Computed values

With transition-state theory on rev-vdW-DF2//r2SCAN+rVV10, we obtain for the etch step Cl2(g) → Cl (near the surface, with no covalent bond to it) + Cl (on the site's own Si), with the surface's Si-Cl parted, which frees Cl, where Cl isn't free, but shares its unpaired electron with Cl, 2.6 Å away (the first reaction of Cl2 near the Si-N back bond (to *N) of (*N)2(*NH)SiCl) on β-Si3N4(0001) with 6.0 Cl and 6.0 NH per nm² (1.50 nm² cell) (remark: r2SCAN+rVV10 missed its lab check on barriers; a spin crossing wasn't calculated; another bond may react more easily; its electronic state is in doubt) a log10(rate/s⁻¹) per free site, from the gas at 1 Torr and 25 °C of -45.2, a log10(rate/s⁻¹) per free site, from the gas at 1 Torr and 250 °C of -24.6, a log10(rate/s⁻¹) per free site, from the gas at 1 Torr and 600 °C of -13.5, a log10 of the rate constant (s⁻¹) from the adsorbed state at 25 °C of -38.4 and a log10 of the rate constant (s⁻¹) from the adsorbed state at 250 °C of -16.8.
With HSE06-D3(BJ)//r2SCAN+rVV10, we obtain for the reaction Al* + F* + CF3COOH(g) → Al(CF3COO)* + HF(g) at the added Al atom (originally bonded to 5 F) on α-AlF3(01-12) with one added AlF3 unit (1.92 nm² cell) (remark: not checked against measurements; a state may be metastable) an energy change on ligand uptake of -0.16 eV.
Calculations on the gas-phase conversion of Ti(NH₂)Cl₃ to Ti(NH₂)₂Cl₂ via protonolysis by NH₃ with release of HCl with ωB97X-D3(BJ) yield a change in entropy from reactants to products at 298 K and 1 bar of -14.4 J/(mol K) and a zero-point vibrational energy contribution to the heat of reaction of -9.5 kJ/mol.
With HSE06, we obtain for extra O atom at an interstitial site near the amorphous Al₂O₃/amorphous In₃GaZn₂O₈ interface (in a-Al₂O₃ 1.4 Å from interface 2, nearest neighbours 1 Al + 2 O when q = +2, 3 Al + 1 In when q = -2) (remark: one site in one model; includes a wider rearrangement of the stack; this method missed its lab check) a U_eff (q = -1) of -0.44 eV.
With ωB97M-V//ωB97X-D3(BJ), we obtain for dissociative electron ionisation of an isolated LaCl₃(CO) molecule into LaCl₂(CO)⁺, atomic chlorine and 2 outgoing electrons (remark: not checked against measurements) a thermochemical threshold at 0 K of 11.19 eV.
With r2SCAN, we obtain for Ag incorporated on the C sublattice (AgC) in orthorhombic silicon carbodiimide nitride (Si₂CN₄) (space group Aea2) (remark: the spin is unsure) a number of singly occupied orbitals in the +1 charge state of 2, a number of singly occupied orbitals in the -1 charge state of 2, a number of singly occupied orbitals in the -2 charge state of 1, a number of singly occupied orbitals in the -3 charge state of 0.0, an on-site magnetic moment of Ag in the +1 charge state, integrated over the PAW sphere of 0.20 Bohr magnetons and an on-site magnetic moment of Ag in the -1 charge state, integrated over the PAW sphere of 0.25 Bohr magnetons.
With RPBE//rev-vdW-DF2, we obtain for Al(CH3)3 adsorbed on Al-terminated Al3Ta(110) precovered with 8.6 CH3 per nm² (1.4 nm² cell) (remark: the same calculation in rev-vdW-DF2 missed its lab check on clean surfaces; an adsorbed state may be short-lived; it may split as it lands; the layer has a lower arrangement that the search missed) a chemisorption or physisorption energy (negative if bound) of 0.16 eV.
With LAK on r2SCAN geometries, we obtain for an O atom (bonded to 1 In, 1 Ga and 1 Zn; 3.83 Å from the defect) at an O vacancy holding one H (charge -1; as H on metal; the missing O was bonded to 3 In and 1 Zn; nearest metals In at 2.1 Å, Zn at 2.3 Å, In at 2.4 Å, In at 2.4 Å and In at 3.1 Å) in a-InGaZnO (In:Ga:Zn = 1:3:6) (remark: such values missed their lab check; a learned potential made the glass; it may ionize in a larger cell; metals trap two of the electrons, and in HSE06 such forms are almost never as stable as charge +1) a ¹⁷O QCC (C_Q) of 4.41 MHz.
With rev-vdW-DF2, we obtain for CH₄ on unpassivated, bare Ru(101̄0) (associative (non-dissociative) adsorption at 1.09 nm⁻²) (remark: the same calculation in r2SCAN+rVV10 missed its lab check) an E_slab+ads − E_slab − E_ads,free of -0.25 eV.
With HSE06, we obtain for a defect pair of As on the B site and Si incorporated on the B sublattice (AsB–SiB) in zinc blende boron arsenide (lowest-energy configuration for each charge state) (remark: not checked against measurements) a lowest of the three principal elastic dipole components, charge -1, Fermi level pinned to the VBM (positive = lattice dilation) of 23.9 eV, a middle principal elastic dipole moment at charge -1, Fermi level at VBM (sign convention: positive expands the crystal) of 26.1 eV and a largest eigenvalue of the defect force-dipole tensor at charge -1, with the Fermi level at the valence band edge (positive when the defect expands the lattice) of 32.1 eV.
With r2SCAN, we obtain for interstitially incorporated Ca in amorphous Zn₂SiO₄ (charge: +2, configurational average over supercells) (remark: not checked against measurements; a learned potential made the glass; a lower path may be missing) an energy barrier to migrate 10 Å from the most stable site of 2.56 eV.
With RPBE, we obtain for diffusion of the pair of substitutional Al and a vacancy on Si sites along the (110) twin boundary in MnP-type NiSi (remark: not checked against measurements) an activation energy for migration along [001] of 1.60 eV, an activation energy for migration along [11̄0] of 1.60 eV, a migration barrier along the easiest direction, referenced to bulk of 0.26 eV and a migration barrier in the easiest direction minus the bulk's, plus the segregation energy of -0.57 eV.